When the reaction Ru(tmm)(CO)3 → Ru(tmm)(CO)2* + CO (Ru(tmm)(CO)3 = tricarbonyl(trimethylenemethane)ruthenium) on Cu2O(100) with bridging OH at an areal density of 5.6/nm², standing in for copper's native oxide (1.43 nm² cell) is calculated with r²SCAN+rVV10, the length of the new Ru-O bond in the product is 2.25 Å.
When a Ga atom (bonded to 4 O; 2.70 Å from the defect) at an O vacancy holding one H (charge +1; as H on metal; the missing O was bonded to 2 Ga and 1 Zn; nearest metals Ga at 1.8 Å, Zn at 2.0 Å, Ga at 2.7 Å, Zn at 3.1 Å and Zn at 3.6 Å) in low-density non-crystalline InGaZnO4 (mass density 5.24 g/cm³) is calculated with LAK on r²SCAN geometries (remark: such values missed their lab check; a learned potential made the glass), the quadrupole coupling C_Q of ⁷¹Ga is 31.3 MHz.
When the gas-phase dissociative ionization e⁻ + AlMe(vinyl) → Al(vinyl) + CH3⁺ + 2 e⁻ is calculated with B2GP-PLYP-D3(BJ)//ωB97X-D3(BJ) (remark: not checked against measurements), the thermochemical threshold energy at 0 K is 11.62 eV.
When the aqueous cleavage of the Si-N bond of Si(NHSiH3)(OSiH3)(OH)-NHSiH3 (a cluster model of silicon oxynitride) by HF2⁻ (3 further explicit waters, etchant at 1 mol/L, associative path) is calculated with ωB97M-V/C-PCM//B3LYP-D4 (remark: this method missed its lab check), the Gibbs energy of the reactant complex relative to the separated reactants (25 °C) is 20.5 kJ/mol, the Gibbs energy of the first transition state relative to the separated reactants (Si-F forms, 25 °C) is 49.2 kJ/mol, the Gibbs energy of the first intermediate relative to the separated reactants (adduct, 25 °C) is 29.4 kJ/mol, the Gibbs energy of the second transition state relative to the separated reactants (2 H transfers, 25 °C) is 50.3 kJ/mol, the Gibbs energy of the second intermediate relative to the separated reactants (adduct, 25 °C) is 13.4 kJ/mol and the Gibbs energy of the third intermediate relative to the separated reactants (adduct, 25 °C) is 14.4 kJ/mol.
When the pre-reaction complex of the gas-phase ligand exchange MoI4 + Si2H6 → MoHI3 + SiH3SiH2I (triplet) is calculated with ωB97X-D3(BJ), the Si-I distance (bond that the reaction forms) is 3.91 Å and the Si-I Mayer bond order (bond that the reaction forms) is 0.00.
When Al(CH3CH(CH3)O)Cl2/Al3Ti(110) (Al-terminated) is calculated with detailed balance with unit sticking on rev-vdW-DF2 (remark: this method missed its lab check on binding energies), the log10 of the desorption rate constant in s⁻¹ (200 °C) is -9.5, the log10 of the desorption rate constant in s⁻¹ (300 °C) is -4.7 and the log10 of the desorption rate constant in s⁻¹ (400 °C) is -1.4.
When gaseous PdOCl⁺ (triplet, cation of: chlorooxopalladium) is calculated with ωB97X-D3(BJ), the harmonic wavenumber (mode 1 of 4 in ascending order) is 78 cm-1, the harmonic wavenumber (mode 2 of 4 in ascending order) is 107 cm-1, the harmonic wavenumber (mode 3 of 4 in ascending order) is 228 cm-1 and the harmonic wavenumber (mode 4 of 4 in ascending order) is 616 cm-1.
When the gas-phase reaction WCl5 + Si(OCH3)(OSiH3)3 → W(CH3O)Cl4 + SiCl(OSiH3)3 (second reactant: a molecular model of a methoxy group; surface modeled: silica) is calculated with ωB97X-D3(BJ), the reaction entropy at 298 K and 1 bar is 18.6 J/(mol K) and the zero-point contribution to the reaction enthalpy is -0.8 kJ/mol.